Relaxed structures from a DFT study of interstitial O near the interface of amorphous HfO2 on amorphous InGa3Zn2O8

They can include metastable forms and reference structures, such as a clean host or a free molecule. Learned potentials proposed many of the starting structures, and made any amorphous part.

A periodic cell (Ga30Hf40In10O161Zn20), relaxed in r2SCAN:
261
Lattice="11 0 0 0 11 0 0 0 25.96" pbc="T T T"
O 6.133 8.484 0.107
Ga 0.832 4.861 0.152
O 7.928 1.799 0.333
O 0.598 1.364 0.422
Ga 1.742 9.422 0.56
O 4.229 0.013 0.695
O 4.455 5.765 0.753
O 10.267 5.915 0.897
O 0.232 8.311 0.894
O 3.34 8.471 0.901
Zn 4.787 1.907 0.974
In 9.743 2.505 1.178
O 7.918 9.906 1.183
O 1.768 5.58 1.636
O 7.128 5.848 1.708
Zn 7.371 0.719 1.789
Zn 7.044 7.935 1.786
In 9.867 9.761 1.957
O 1.114 10.426 2.008
Zn 5.592 4.622 2.075
Ga 4.491 9.785 2.09
Ga 1.392 1.339 2.163
O 3.113 2.086 2.159
Ga 0.431 6.825 2.244
O 5.873 2.706 2.401
O 0.557 3.083 2.414
O 9.39 0.834 2.507
In 3.397 6.803 2.469
O 8.925 7.739 2.451
O 8.855 3.78 2.626
Ga 8.817 5.664 2.615
Zn 2.591 3.886 2.718
O 5.899 0.005 2.922
O 5.185 8.083 2.863
O 1.661 7.92 3.106
O 4.154 4.982 3.407
O 3.442 10.248 3.538
Zn 4.186 1.181 3.617
Zn 7.413 2.949 3.572
O 10.555 5.838 3.553
Ga 1.619 9.727 3.766
Ga 0.113 4.114 3.918
O 1.165 0.776 4.106
O 10.236 9.641 4.079
O 8.145 6.042 4.383
In 10.069 0.813 4.55
Ga 6.728 10.63 4.514
O 1.848 4.314 4.589
In 8.987 7.962 4.582
Ga 5.364 7.863 4.732
O 7.019 8.858 4.761
O 3.411 6.95 4.897
O 8.008 0.934 4.972
O 10.225 2.981 5.058
O 3.694 2.034 5.227
O 6.629 3.528 5.191
Ga 3.418 5.089 5.196
Ga 7.167 5.184 5.622
O 1.617 9.339 5.607
O 5.812 6.406 5.739
O 5.818 0.269 5.974
In 1.931 1.312 6.009
Zn 5.038 2.927 6.204
Ga 2.729 8.044 6.187
O 4.543 8.695 6.388
O 9.722 7.916 6.515
O 10.809 0.357 6.591
Zn 10.985 9.357 6.665
Ga 7.422 1.133 6.77
Ga 10.426 3.41 6.824
O 4.018 4.539 6.869
Ga 4.716 10.396 7.124
O 1.062 2.699 7.312
O 7.898 5.212 7.337
O 10.504 5.158 7.318
O 3.014 0.053 7.395
Zn 5.636 7.246 7.432
O 6.279 2.324 7.604
O 9.068 2.331 7.588
Ga 9.101 6.622 7.663
O 2.004 7.424 7.745
O 8.278 10.772 7.793
Ga 9.894 0.641 8.219
O 7.381 7.66 8.24
Zn 0.911 5.866 8.306
O 5.752 10.411 8.628
In 7.666 3.603 8.698
O 0.376 9.811 8.666
Ga 4.174 4.665 8.804
O 4.526 6.657 8.903
Ga 7.424 9.43 8.864
Ga 2.171 10.344 8.885
Zn 1.75 2.653 9.027
Zn 5.442 1.529 9.2
O 3.749 2.86 9.161
O 10.189 6.9 9.244
Ga 2.836 7.391 9.473
O 5.981 4.613 9.615
O 2.358 5.456 9.618
O 3.44 9.186 9.559
O 1.929 0.774 9.97
O 9.895 1.007 10.049
Ga 10.706 8.687 10.02
O 7.162 2.038 10.097
O 8.928 9.333 10.135
In 6.306 6.637 10.196
O 8.852 4.156 10.46
O 6.403 8.829 10.491
O 1.331 7.832 10.617
Ga 9.541 5.867 10.705
Ga 4.842 9.887 10.668
O 4.829 0.708 10.811
O 1.117 3.138 10.766
Ga 8.292 0.917 11.018
Zn 0.476 0.432 11.142
In 3.29 1.99 11.215
O 8.129 6.856 11.195
Ga 1.835 4.793 11.43
Zn 7.202 3.459 11.55
O 3.535 4.013 11.706
O 10.965 5.317 11.704
Ga 7.934 8.8 11.69
O 5.053 6.675 11.872
O 0.069 9.591 11.862
In 10.248 3.139 12.017
O 7.667 10.67 12.21
O 4.472 9.349 12.374
O 8.326 2.091 12.507
Ga 4.729 5.052 12.539
Ga 1.123 8.027 12.504
O 10.942 1.279 12.808
O 2.102 6.31 12.831
O 2.769 0.913 12.916
O 6.252 4.141 12.982
Zn 5.668 8.058 13.174
O 1.274 3.706 13.327
O 10.574 7.388 13.416
O 7.571 8.24 13.386
Zn 10.356 10.398 13.461
Zn 3.429 10.206 13.628
O 9.696 4.182 13.822
Hf 0.243 5.499 13.885
Hf 7.392 0.796 14.074
Hf 1.519 1.914 14.091
O 2.083 8.604 14.07
O 4.311 5.223 14.392
Zn 8.909 7.424 14.514
O 5.697 2.019 14.693
Hf 3.175 6.904 14.705
O 8.909 10.66 14.716
Hf 5.777 4.01 15.043
O 4.912 7.926 14.957
O 0.551 10.828 15.037
O 6.106 10.6 15.24
O 8.427 2.116 15.332
O 1.67 5.638 15.371
O 2.98 2.381 15.497
O 3.294 10.542 15.527
O 7.372 5.035 15.611
O 10.094 5.91 15.638
O 0.312 2.254 15.71
Hf 9.179 4.032 15.837
Hf 9.926 0.84 16.076
Hf 4.59 0.96 16.097
O 7.959 7.844 16.141
Hf 1.552 9.452 16.149
Hf 6.175 8.842 16.387
O 2.7 7.658 16.591
O 0 8.084 16.69
O 5.417 3.958 17.03
Hf 1.821 2.967 17.139
O 10.984 4.106 17.103
Hf 0.708 6.191 17.087
O 10.164 10.36 17.448
O 5.499 7.182 17.543
O 5.968 1.215 17.567
O 8.458 4.253 17.748
Hf 9.145 8.475 17.711
O 9.532 1.83 17.846
Hf 6.876 5.614 17.789
O 7.509 9.694 17.832
O 3.513 1.87 17.884
O 4.951 9.721 17.872
O 2.166 10.042 17.9
O 2.221 4.795 18.004
Hf 3.705 8.074 18.409
O 1.058 1.694 18.502
O 8.271 6.83 18.662
Hf 5.294 2.83 18.781
Hf 10.065 3.634 18.926
O 10.773 5.745 18.921
O 1.676 7.476 18.965
Hf 6.436 10.945 19.149
Hf 10.146 0.413 19.192
Hf 2.718 0.468 19.303
O 6.139 4.738 19.433
O 10.141 8.421 19.527
O 3.873 6.445 19.652
O 6.942 2.072 19.764
Hf 1.812 5.584 19.904
O 4.665 0.913 19.958
O 8.412 10.768 20.011
O 3.301 9.407 20.073
O 0.809 10.764 20.193
O 0.778 3.856 20.299
O 8.908 4.525 20.337
O 9.925 2.045 20.407
O 4.242 3.433 20.44
Hf 9.489 6.496 20.45
Hf 0.991 8.741 20.483
O 6.168 9.729 20.852
O 2.41 1.587 21.094
Hf 4.763 5.334 21.166
Hf 7.556 3.277 21.256
O 0.441 6.748 21.257
O 7.994 7.623 21.251
Hf 0.596 2.233 21.517
Hf 8.114 9.554 21.634
O 2.702 5.568 21.721
Hf 4.387 9.053 21.855
O 10.341 9.312 21.919
Hf 4.231 2.015 22.01
O 6.649 4.94 22
O 5.292 7.196 22.026
O 2.311 8.418 22.109
O 6.238 2.159 22.523
O 4.278 10.966 22.526
O 9.16 5.843 22.57
O 8.764 2.83 22.791
O 4.255 3.97 22.906
Hf 7.221 6.691 22.979
O 8.939 10.971 23.03
O 0.554 3.443 23.102
Hf 1.659 6.731 23.05
O 0.525 0.922 23.201
O 7.184 8.825 23.363
Hf 9.729 4.316 23.749
Hf 10.847 10.073 23.671
O 3.199 1.719 24.031
O 4.244 8.922 24.019
O 0.556 8.19 24.061
O 8.574 0.585 24.313
Hf 7.162 2.217 24.43
O 0.279 5.776 24.447
O 3.085 6.329 24.407
O 5.768 6.005 24.495
Hf 3.963 10.872 24.572
Hf 1.279 2.145 24.686
O 6.051 0.287 24.764
O 8.005 4.074 24.814
Hf 4.136 4.458 24.79
O 8.318 6.861 24.826
O 1.888 10.365 24.958
O 9.531 9.357 25.076
Hf 7.44 9.838 25.118
Hf 10.169 7.366 25.307
O 5.42 3.03 25.435
Hf 4.551 7.446 25.376
O 10.631 3.503 25.502
O 2.304 3.823 25.468
Zn 7.236 5.497 25.807

A periodic cell (Ga30Hf40In10O161Zn20, charge +1, net moment 1 μB), relaxed in r2SCAN:
261
Lattice="11 0 0 0 11 0 0 0 25.96" pbc="T T T"
O 6.21 8.416 0.034
Ga 0.893 4.837 0.165
O 0.645 1.31 0.377
Ga 1.81 9.387 0.538
O 4.214 10.947 0.633
Zn 4.541 1.855 0.759
O 4.484 5.819 0.812
O 10.29 5.857 0.922
O 0.416 8.174 0.853
O 3.406 8.453 0.925
In 9.79 2.425 1.111
O 7.814 9.83 1.278
Zn 7.46 0.64 1.686
O 1.808 5.527 1.668
O 7.218 5.863 1.691
Zn 7.098 7.966 1.77
In 9.897 9.729 1.795
O 1.115 10.384 1.964
Ga 1.414 1.281 2.132
O 5.756 2.912 2.137
Ga 4.498 9.754 2.071
O 3.163 2.011 2.165
Zn 5.63 4.963 2.241
Ga 0.485 6.796 2.242
O 6.938 2.411 2.44
O 0.637 3.02 2.375
O 9.042 7.731 2.376
O 9.438 0.802 2.479
Ga 8.927 5.68 2.538
In 3.398 6.805 2.541
O 9.115 3.803 2.616
Zn 2.593 3.828 2.718
O 5.795 0.057 2.903
O 5.227 8.062 2.878
O 1.678 7.884 3.138
O 4.129 4.912 3.443
O 3.395 10.135 3.51
O 10.618 5.861 3.594
Zn 4.04 0.987 3.69
Ga 0.087 4.077 3.827
Ga 1.545 9.664 3.761
O 10.367 9.588 3.968
O 1.212 0.765 4.091
Zn 8.179 2.973 4.12
O 8.168 6.053 4.308
Ga 6.767 10.708 4.417
In 10.142 0.667 4.536
In 9.105 7.93 4.519
O 1.805 4.162 4.606
Ga 5.515 7.975 4.72
O 7.156 8.944 4.652
O 3.327 6.842 4.926
O 8.082 0.972 4.967
O 10.106 2.991 5.014
O 6.646 3.607 5.047
O 3.73 1.996 5.233
Ga 3.329 5.017 5.223
Ga 7.165 5.248 5.579
O 1.632 9.334 5.618
O 5.851 6.491 5.701
O 5.88 0.248 5.93
In 1.951 1.302 6.022
Zn 5.117 2.928 6.128
Ga 2.74 8.016 6.157
O 4.565 8.709 6.304
O 9.739 7.915 6.487
O 10.846 0.332 6.574
Zn 0.048 9.303 6.736
Ga 7.45 1.059 6.8
Ga 10.429 3.413 6.805
O 4.078 4.51 6.842
Ga 4.744 10.397 7.08
O 1.058 2.697 7.288
O 7.915 5.202 7.282
O 10.517 5.16 7.291
O 3.046 0.046 7.393
Zn 5.62 7.25 7.422
O 6.322 2.317 7.55
O 9.099 2.314 7.58
Ga 9.101 6.626 7.641
O 2.003 7.458 7.744
O 8.343 10.732 7.78
Ga 9.943 0.627 8.223
O 7.387 7.648 8.217
Zn 0.901 5.892 8.304
O 5.802 10.422 8.561
In 7.684 3.6 8.675
O 0.392 9.835 8.68
Ga 4.187 4.652 8.781
O 4.527 6.652 8.881
Ga 7.441 9.415 8.854
Ga 2.207 10.348 8.896
Zn 1.747 2.665 9.017
O 3.754 2.851 9.138
Zn 5.449 1.531 9.161
O 10.193 6.905 9.223
Ga 2.841 7.391 9.467
O 5.992 4.613 9.575
O 2.357 5.457 9.597
O 3.469 9.181 9.562
O 1.934 0.785 9.961
Ga 10.713 8.7 10.033
O 9.907 1.006 10.051
O 7.166 2.033 10.07
O 8.933 9.33 10.132
In 6.309 6.632 10.183
O 8.85 4.159 10.439
O 6.407 8.834 10.469
O 1.338 7.84 10.609
Ga 9.542 5.869 10.689
Ga 4.85 9.879 10.695
O 4.829 0.697 10.764
O 1.115 3.143 10.755
Ga 8.293 0.916 11.008
Zn 0.492 0.448 11.155
In 3.307 1.993 11.2
O 8.129 6.859 11.178
Ga 1.835 4.8 11.418
Zn 7.206 3.457 11.539
O 3.538 4.022 11.673
O 10.964 5.321 11.69
Ga 7.934 8.8 11.687
O 5.06 6.684 11.857
O 0.078 9.602 11.855
In 10.255 3.134 12.012
O 7.669 10.671 12.206
O 4.502 9.361 12.4
O 8.334 2.092 12.492
Ga 4.726 5.06 12.519
Ga 1.131 8.036 12.501
O 10.965 1.287 12.827
O 2.101 6.318 12.818
O 2.794 0.929 12.913
O 6.234 4.127 12.965
Zn 5.68 8.045 13.192
O 1.284 3.72 13.323
O 10.578 7.403 13.405
O 7.582 8.236 13.382
Zn 10.356 10.399 13.463
Zn 3.44 10.217 13.639
O 9.703 4.181 13.809
Hf 0.238 5.512 13.87
Hf 7.402 0.795 14.078
Hf 1.555 1.941 14.094
O 2.098 8.611 14.063
O 4.292 5.23 14.366
Zn 8.915 7.446 14.53
O 5.717 2.014 14.691
Hf 3.171 6.91 14.704
O 8.907 10.659 14.728
Hf 5.736 4.005 15.031
O 4.91 7.929 14.968
O 0.518 10.776 15.046
O 8.458 2.121 15.33
O 6.111 10.602 15.257
O 1.655 5.654 15.361
O 3.026 2.43 15.493
O 3.285 10.569 15.532
O 7.328 5.047 15.589
O 10.069 5.935 15.616
O 0.394 2.179 15.755
Hf 9.131 4.068 15.806
Hf 9.932 0.832 16.095
Hf 4.597 0.972 16.102
Hf 1.552 9.446 16.146
O 7.943 7.849 16.158
Hf 6.164 8.849 16.407
O 2.691 7.656 16.596
O 10.986 8.092 16.7
O 5.402 3.935 17.018
Hf 1.825 2.97 17.147
O 10.957 4.102 17.058
Hf 0.683 6.191 17.074
O 5.473 7.179 17.545
O 10.12 10.366 17.491
O 5.955 1.199 17.596
O 8.436 4.26 17.725
Hf 9.133 8.474 17.732
Hf 6.85 5.623 17.783
O 9.518 1.82 17.874
O 3.497 1.853 17.885
O 4.938 9.71 17.902
O 7.494 9.687 17.876
O 2.144 10.064 17.897
O 2.187 4.805 18.01
Hf 3.683 8.072 18.415
O 1.044 1.757 18.565
O 8.237 6.832 18.686
Hf 5.283 2.829 18.779
Hf 10.049 3.633 18.895
O 10.751 5.745 18.907
O 1.653 7.492 18.98
Hf 10.074 0.404 19.238
Hf 6.406 10.917 19.185
Hf 2.679 0.473 19.305
O 6.071 4.764 19.405
O 10.133 8.414 19.538
O 3.841 6.45 19.665
O 6.919 2.086 19.787
Hf 1.784 5.599 19.909
O 4.637 0.911 19.982
O 3.265 9.403 20.079
O 8.357 10.787 20.099
O 0.773 10.772 20.184
O 0.734 3.877 20.32
O 8.865 4.512 20.289
O 4.193 3.414 20.417
Hf 9.463 6.485 20.443
O 9.853 2.065 20.453
Hf 0.967 8.75 20.493
O 6.134 9.702 20.884
O 2.379 1.565 21.134
Hf 4.755 5.3 21.136
Hf 7.624 3.22 21.277
O 0.407 6.765 21.269
O 8.051 7.652 21.329
Hf 0.572 2.253 21.501
O 2.673 5.56 21.732
Hf 4.379 9.001 21.837
Hf 8.085 9.609 21.772
O 10.25 9.436 21.914
Hf 4.233 1.968 21.964
O 6.642 4.869 21.98
O 5.295 7.136 22.011
O 2.292 8.408 22.121
O 6.241 2.105 22.511
O 9.133 5.705 22.532
O 4.259 10.923 22.503
O 8.725 2.745 22.925
O 4.245 3.926 22.887
Hf 7.22 6.648 22.946
Hf 1.642 6.737 23.05
O 0.513 3.435 23.111
O 0.424 0.914 23.219
O 7.106 8.704 23.439
O 8.632 10.746 23.452
Hf 10.657 10.126 23.705
Hf 9.705 4.299 23.824
O 3.197 1.676 24.033
O 0.364 8.187 23.952
O 4.239 8.866 23.995
Hf 7.139 2.162 24.395
O 3.092 6.306 24.413
O 0.312 5.764 24.489
O 5.77 5.932 24.501
Hf 3.926 10.798 24.516
O 6.093 0.284 24.733
Hf 1.29 2.133 24.654
Hf 4.152 4.461 24.736
O 8.396 6.734 24.777
O 1.908 10.29 24.92
O 8.038 3.944 24.997
Hf 7.494 9.865 25.083
Hf 10.19 7.338 25.348
O 5.449 2.987 25.41
Hf 4.59 7.429 25.386
O 9.597 9.406 25.419
O 10.694 3.481 25.522
O 2.357 3.784 25.482
Zn 7.232 5.474 25.788
O 8.247 1.33 25.925

A periodic cell (Ga30Hf40In10O161Zn20, charge +1, net moment 1 μB), relaxed in r2SCAN:
261
Lattice="11 0 0 0 11 0 0 0 25.96" pbc="T T T"
O 6.219 8.45 0.012
Ga 0.845 4.809 0.172
O 0.805 1.3 0.34
Ga 1.776 9.379 0.54
O 4.263 0.006 0.66
O 4.509 5.756 0.769
In 9.896 2.084 0.867
O 10.269 5.864 0.948
O 0.413 8.146 0.883
O 3.404 8.46 0.909
Zn 4.77 1.888 0.969
O 7.731 9.927 1.308
O 8.58 3.667 1.524
Zn 7.307 0.813 1.669
O 1.819 5.481 1.664
O 7.181 5.921 1.732
Zn 7.024 8.021 1.77
In 9.81 9.745 1.824
O 1.052 10.395 1.96
O 6.239 2.641 2.122
Zn 5.701 4.628 2.057
Ga 4.474 9.782 2.07
Ga 1.453 1.308 2.169
O 3.182 2.068 2.208
Ga 0.502 6.75 2.254
O 0.471 2.969 2.368
O 9.311 0.841 2.452
In 3.454 6.788 2.454
O 8.979 7.803 2.455
Ga 8.847 5.86 2.647
Zn 2.696 3.887 2.676
O 8.643 3.833 2.855
O 5.21 8.108 2.869
O 5.774 0.091 2.971
O 1.68 7.844 3.155
O 4.274 4.945 3.391
O 10.574 5.728 3.525
O 3.345 10.17 3.483
Zn 4.024 1.006 3.744
Ga 1.503 9.662 3.739
Zn 7.222 2.582 3.789
Ga 0.232 4.043 3.892
O 10.286 9.683 3.993
O 1.182 0.775 4.083
O 8.191 6.143 4.42
In 10.081 0.829 4.491
O 1.947 4.283 4.52
Ga 6.686 10.644 4.483
In 9.006 8.078 4.61
Ga 5.383 7.874 4.731
O 7.036 8.898 4.75
O 7.972 1 4.916
O 3.449 6.934 4.872
O 10.238 2.983 5.024
O 6.506 3.604 5.166
Ga 3.503 5.083 5.173
O 3.664 1.974 5.299
Ga 7.188 5.211 5.594
O 1.612 9.33 5.594
O 5.829 6.421 5.736
O 5.836 0.265 5.984
In 1.884 1.238 6.053
Ga 2.741 8.037 6.154
Zn 4.982 2.914 6.28
O 4.552 8.702 6.364
O 10.799 0.343 6.548
O 9.749 7.941 6.522
Zn 0.042 9.339 6.732
Ga 7.425 1.108 6.796
Ga 10.418 3.417 6.806
O 4.01 4.552 6.873
Ga 4.727 10.386 7.139
O 1.028 2.667 7.32
O 7.93 5.194 7.3
O 10.53 5.167 7.282
O 3.017 0.014 7.413
Zn 5.644 7.244 7.436
O 6.292 2.326 7.597
O 9.06 2.322 7.554
Ga 9.115 6.623 7.645
O 2.016 7.447 7.728
O 8.314 10.751 7.757
Ga 9.915 0.646 8.206
O 7.4 7.655 8.218
Zn 0.918 5.883 8.297
O 5.793 10.423 8.613
In 7.673 3.612 8.697
O 0.392 9.84 8.678
Ga 4.173 4.678 8.819
O 4.535 6.667 8.901
Ga 7.444 9.421 8.856
Ga 2.198 10.344 8.932
Zn 1.754 2.671 9.026
O 3.756 2.863 9.139
Zn 5.454 1.537 9.205
O 10.203 6.904 9.226
Ga 2.846 7.4 9.465
O 5.988 4.626 9.595
O 2.364 5.467 9.605
O 3.472 9.186 9.578
O 1.937 0.79 9.982
O 9.903 1.018 10.033
Ga 10.711 8.7 10.026
O 7.172 2.046 10.092
O 8.935 9.344 10.123
In 6.314 6.641 10.204
O 8.858 4.165 10.447
O 6.418 8.831 10.479
O 1.342 7.851 10.603
Ga 9.552 5.874 10.693
Ga 4.866 9.888 10.699
O 4.828 0.708 10.797
O 1.129 3.152 10.765
Ga 8.303 0.925 11.014
Zn 0.478 0.453 11.15
In 3.3 2.003 11.216
O 8.144 6.868 11.181
Ga 1.843 4.81 11.432
Zn 7.224 3.466 11.563
O 3.551 4.034 11.67
O 10.972 5.328 11.695
Ga 7.946 8.808 11.688
O 0.072 9.605 11.849
O 5.068 6.692 11.877
In 10.268 3.143 12.021
O 7.676 10.678 12.205
O 4.518 9.369 12.406
O 8.35 2.096 12.5
Ga 4.734 5.066 12.53
Ga 1.136 8.044 12.497
O 10.973 1.292 12.825
O 2.107 6.325 12.816
O 2.804 0.934 12.927
O 6.244 4.137 12.979
Zn 5.695 8.057 13.203
O 1.289 3.727 13.328
O 10.587 7.413 13.405
O 7.596 8.245 13.383
Zn 10.362 10.4 13.464
Zn 3.45 10.221 13.642
O 9.706 4.192 13.81
Hf 0.243 5.522 13.875
Hf 7.406 0.799 14.081
Hf 1.56 1.944 14.099
O 2.105 8.618 14.057
O 4.292 5.234 14.373
Zn 8.923 7.453 14.534
O 5.722 2.021 14.694
Hf 3.178 6.92 14.705
O 8.912 10.664 14.725
Hf 5.736 4.011 15.042
O 4.917 7.935 14.973
O 0.527 10.784 15.039
O 8.462 2.129 15.326
O 6.115 10.607 15.258
O 1.66 5.666 15.361
O 3.034 2.441 15.492
O 3.291 10.572 15.535
O 7.328 5.054 15.596
O 10.07 5.946 15.615
O 0.402 2.184 15.757
Hf 9.132 4.078 15.807
Hf 9.938 0.84 16.089
Hf 4.6 0.978 16.101
Hf 1.556 9.453 16.147
O 7.947 7.861 16.156
Hf 6.167 8.855 16.415
O 2.698 7.666 16.595
O 10.992 8.099 16.696
O 5.403 3.945 17.027
O 10.965 4.113 17.05
Hf 1.833 2.981 17.146
Hf 0.692 6.202 17.078
O 5.48 7.18 17.549
O 10.125 10.371 17.48
O 5.954 1.2 17.594
O 8.442 4.265 17.726
Hf 9.137 8.481 17.729
Hf 6.854 5.625 17.792
O 9.523 1.826 17.862
O 3.499 1.857 17.881
O 4.94 9.71 17.911
O 7.498 9.694 17.879
O 2.138 10.074 17.897
O 2.195 4.816 18.007
Hf 3.689 8.071 18.42
O 1.048 1.769 18.562
O 8.244 6.838 18.682
Hf 5.283 2.832 18.78
Hf 10.061 3.641 18.887
O 10.759 5.754 18.903
O 1.661 7.496 18.977
Hf 10.073 0.407 19.227
Hf 6.412 10.924 19.191
Hf 2.682 0.479 19.3
O 6.094 4.754 19.419
O 10.141 8.425 19.532
O 3.851 6.454 19.672
O 6.924 2.085 19.773
Hf 1.794 5.605 19.912
O 4.639 0.919 19.98
O 3.259 9.409 20.082
O 8.365 10.791 20.099
O 0.771 10.787 20.183
O 0.743 3.881 20.306
O 8.884 4.526 20.286
O 9.852 2.074 20.427
O 4.191 3.428 20.414
Hf 9.473 6.501 20.441
Hf 0.975 8.761 20.496
O 6.139 9.716 20.893
O 2.382 1.574 21.12
Hf 7.624 3.245 21.246
Hf 4.763 5.309 21.156
O 0.418 6.771 21.264
O 8.051 7.659 21.321
Hf 0.57 2.248 21.473
O 2.675 5.566 21.738
Hf 4.38 9.016 21.842
Hf 8.095 9.607 21.774
O 10.277 9.427 21.91
Hf 4.23 1.98 21.956
O 6.656 4.886 21.981
O 5.298 7.151 22.025
O 2.292 8.412 22.131
O 6.242 2.116 22.482
O 9.149 5.732 22.529
O 4.244 10.933 22.503
O 8.737 2.747 22.876
O 4.266 3.947 22.888
Hf 7.231 6.666 22.96
O 0.537 3.449 23.071
Hf 1.643 6.739 23.056
O 0.439 0.918 23.21
O 8.674 10.733 23.442
O 7.141 8.722 23.451
Hf 10.672 10.127 23.7
Hf 9.702 4.297 23.787
O 3.224 1.699 23.987
O 0.361 8.185 23.965
O 4.263 8.892 23.997
Hf 7.095 2.188 24.351
O 3.105 6.332 24.405
O 0.302 5.757 24.504
O 5.798 5.95 24.504
Hf 3.946 10.824 24.532
Hf 1.354 2.172 24.586
O 6.065 0.3 24.678
Hf 4.165 4.473 24.754
O 8.406 6.739 24.791
O 8.004 3.964 24.906
O 1.933 10.269 24.924
Hf 7.508 9.937 25.102
O 5.444 2.995 25.41
Hf 10.194 7.342 25.361
Hf 4.618 7.443 25.354
O 10.689 3.441 25.474
O 2.347 3.818 25.458
O 9.613 9.432 25.47
O 8.218 1.189 25.797
Zn 7.284 5.477 25.826
